DFT results

aminated monoclinic HfO2(001), with 3.8 bridging NH2 and 3.8 bridging OH per nm², N atom (bonded to 2 H and N; accepting an H bond from N, donating an H bond to O) of intact adsorbed N2H4, coverage 0.95 per nm²; r2SCAN+rVV10 (remark: the surface is metastable, as it has a lower form); min. N-H bond distance: 1.01 Å; longest N–H bond: 1.02 Å; d_N-N: 1.43 Å; r(H···A) as hydrogen-bond acceptor from N–H: 2.25 Å; H···O hydrogen-bond length (as donor): 2.06 Å; vertical distance above the highest heavy atom of the adsorbate-free surface: 1.9 Å
HZO (HfZrO4) [Pc, monoclinic], hydrogen–tungsten defect pair (H_i–W_Hf), total spin moment of 2 μB in the +1 charge state and 1 μB in the 0 charge state, with a metastable structure in the 0 charge state; DFT-r2SCAN (remark: the host also self-traps holes; such barriers missed their lab check, and real ones can be far lower); classical hole-capture energy barrier from the crossing of the configuration-coordinate curves, initial charge 0: 2.23 eV